Compound, System, Functional, Smallest interatomic distance between non-bonded adsorbate Ga and surface Ru atoms [Å]
"GaMe3 adsorbed on Ru(0001), with a full layer of H in fcc hollows", "molecular adsorption, coverage 0.99 nm⁻²", r²SCAN+rVV10, 3.88